Simulation summary

We ran MACE-MPA-0 (machine-learned potential) on Hf2ZnAl (space group #47) and found that its volume is 18 Å3/atom.
When Fe2WCSn (space group #123) is calculated with PBEsol+DMFT, the maximum PM-phase persistent d-shell moment is 1.379 Bohr magnetons, the largest instantaneous d-shell magnetic moment is 2.074 Bohr magnetons and the quasiparticle mass renormalisation is 3.732.